Computed values

* ZrO2:Ce (Pca2₁, Ce on 12.5% of cation sites), in-plane lattice fixed to the polar phase's (111) plane at -2% biaxial strain, most stable orientation of this phase, one Zr28Ce4O64 special quasirandom structure: r2SCAN+rVV10 effective coordination number of Ce 6.8, mean bond length of Ce 2.263 Å, effective coordination number of Zr 6.7, mean bond length of Zr 2.137 Å, effective coordination number of O 3.4, mean bond length of O 2.147 Å